DFT results

According to HSE06, Ta on Hf's site near the interface of amorphous HfO2 on amorphous SiO2 (0.1 Å into the amorphous HfO2 from interface 2, at a site bonded to 7 O) (remark: one site in one model; the glass itself may hold the carrier; includes a wider rearrangement of the stack; not converged with the cell's size; this method missed its lab check; includes rebonding) has a vertical level above valence band of amorphous HfO2 (charge -4 to -3) of 3.77 eV, a relaxation energy after the vertical transition (charge -4 to -3) of 1.74 eV and a mass-weighted displacement ΔQ between the charge states (-3/-4) of 19.1 amu^½ Å.